compound; space group; case; theory; remark; result
intermetallic TiAl₃; #139; Ni solute, rich conditions defined by equilibrium with the elemental solids or by vacancy formation energies falling to zero, other intermetallic or compound phases disregarded; optB86b-vdW on r2SCAN geometries; "the same calculation in r2SCAN missed its lab check; this route is in doubt"; "equilibrium activation energy for diffusion by the Al vacancy mechanism, relative to its most stable site (Ti-rich limit) 2.89 eV; activation energy for Al-vacancy-mediated diffusion at equilibrium under Al-rich conditions, referenced to the most stable site 4.28 eV"
intermetallic CuAl₂; #140; Au solute, rich conditions defined by equilibrium with the elemental solids or by vacancy formation energies falling to zero, other intermetallic or compound phases disregarded; optB86b-vdW on r2SCAN geometries; "the same calculation in r2SCAN missed its lab check; this route is in doubt"; "equilibrium activation energy for diffusion by the Al vacancy mechanism, relative to its most stable site (Cu-rich limit) 1.39 eV; activation energy for Al-vacancy-mediated diffusion at equilibrium under Al-rich conditions, referenced to the most stable site 2.34 eV"
intermetallic NiAl; #221; Pt solute, rich conditions defined by equilibrium with the elemental solids or by vacancy formation energies falling to zero, other intermetallic or compound phases disregarded; PBEsol on r2SCAN geometries; "the same calculation in r2SCAN missed its lab check; this route is in doubt"; "equilibrium activation energy for diffusion by the Al vacancy mechanism, relative to its most stable site (Ni-rich limit) 2.84 eV; activation energy for Al-vacancy-mediated diffusion at equilibrium under Al-rich conditions, referenced to the most stable site 6.01 eV"
RuAl; Pm-3m; dissolved Ni, rich limits set by the pure elements or spontaneous vacancies, ignoring other compounds; PBEsol on r2SCAN geometries; "the same calculation in r2SCAN missed its lab check; this route is in doubt"; "equilibrium activation energy for diffusion by the Al vacancy mechanism, relative to its most stable site (Ru-rich limit) 6.63 eV; activation energy for Al-vacancy-mediated diffusion at equilibrium under Al-rich conditions, referenced to the most stable site 10.38 eV"
intermetallic Al₃Sc; #221; Mg solute, rich conditions defined by equilibrium with the elemental solids or by vacancy formation energies falling to zero, other intermetallic or compound phases disregarded; optB86b-vdW on r2SCAN geometries; the same calculation in r2SCAN missed its lab check; "activation energy for Al-vacancy-mediated diffusion at equilibrium under Al-rich conditions, referenced to the most stable site 2.60 eV; equilibrium activation energy for diffusion by the Al vacancy mechanism, relative to its most stable site (Sc-rich limit) 1.80 eV"